[GGA-PBEsol] SrAuLiSi₂ (I4̄m2): ΔH_f = -0.54 eV/atom
[rVV10] W₂SnSeS₄Te (Cm): ΔH_f = -0.39 eV/atom
[RPA@r2SCAN] KAgH₂F₄ (I422): ΔH_f = -1.84 eV/atom
[r²SCAN] Hf₂Mo₂CN₃ (P4/mmm): ΔH_f = -0.95 eV/atom
[DFT-LDA] C11b FeAl₂: ΔH_f = -0.44 eV/atom; vs measured: FeAl2 (P-1): formation enthalpy -18.9 kcal/mol (298 K)
[HSE] CaMg5P4 (P-3m1): ΔH_f = -0.91 eV/atom
[r²SCAN] MgCdZn₂O₄ (P3m1): ΔH_f = -1.79 eV/atom
[DFT-LDA] Cs2Ag2SeTe (P-6m2): ΔH_f = -0.66 eV/atom